Computed values

Within r²SCAN+rVV10//rev-vdW-DF2, the reaction CH3* → CH2* + H* on Mo/Si-terminated tetragonal MoSi2(110) (remark: not checked against measurements) is found to have a reaction energy for separately adsorbed reactants and products of -0.09 eV.
Ni on Y's site in cubic Y2O3 in Ia-3 (on the Y site with 6 O neighbours at a mean 2.28 Å, net spin 1 μB at charge -2 and 0 μB at charge -3, in a metastable form at charge -3) was studied in r2SCAN meta-GGA (remark: it has rearranged away from the named sites; a lower electronic state was found; the host also self-traps holes; such energies were too low in their lab check), where its vertical emission energy for radiative hole capture at charge state -3 equals 3.15 eV.
Within PBEsol on rescaled r²SCAN geometries, an unsupported Ø 0.61 nm nanowire with [010] axial orientation, made of Ru2Si in No. 62 (9 atoms/cell, cell formula Ru6Si3) (remark: not checked against measurements) is found to have an energy ΔE above the bulk crystalline phase (T = 0 K) of 1.586 eV/atom and a surface excess energy based on nominal area at 0 K of 3.00 J/m².
The Te_{As}-C_{As} complex in gallium arsenide (charge 0, Cs symmetry, local vibrational mode: the 3rd highest of 3, mainly a stretch of Ga-C) was studied in r2SCAN meta-GGA, where its kinetic energy distribution (KED) fraction for the C atom in the defect equals 0.94, its kinetic energy distribution (KED) fraction for one gallium atom 2.06 Å from the defect's carbon equals 0.04 and its tilt of the defect C atom's oscillation direction away from ⟨111⟩ equals 5 deg.